DFT results

alpha-quartz SiO2 (P3221), B on Si's site, charge 0, spin 1/2, about C1 symmetry | PBEsol on HSE06 geometries | total net spin on boron atoms 0.00 electrons | total net spin on oxygen atoms 1.01 electrons | total net spin on silicon atoms 0.00 electrons
the gas-phase dissociation NiCl2(C2H4)⁺ (rearranged) → NiCl(C2H4)⁺ + Cl | ωB97M-V//ωB97X-D3(BJ) (remark: not checked against measurements) | dissociation energy at 0 K 1.90 eV